Calculated properties

Pca2_1 ZrO2 (110) slab in vacuum (8 cation layers), polar c axis, coverage of 3 H2O per 37 Å² on each face by r2SCAN+rVV10 (remark: not checked against measurements) => energy relative to the bulk monoclinic (P21/c) phase and free H2O at 0 K -57.8 meV per cation, energy of the crystal that it was cut from relative to the bulk monoclinic (P21/c) phase 34.8 meV per cation
t-HfO2 (110) slab in vacuum (P42/nmc, 6 cation layers), hkl in the 3.6 × 3.6 × 5.2 Å cell setting, 1 H2O/26 Å² adsorbed on each face by r2SCAN on r2SCAN+rVV10 geometries (remark: not checked against measurements; it may have no barrier to the lower form; only metastable) => energy relative to the bulk monoclinic (P21/c) phase and free H2O at 0 K 358.2 meV per cation
m-Hf0.5Zr0.5O2 (-101) slab in vacuum (P21/c, 8 cation layers), alternating Hf and Zr planes, 1 H2O adsorbed per 35 Å² cell on each surface by one-shot HSE06 on r2SCAN+rVV10 orbitals and geometries (remark: not checked against measurements) => energy relative to the bulk monoclinic (P21/c) phase and free H2O at 0 K 167.1 meV per cation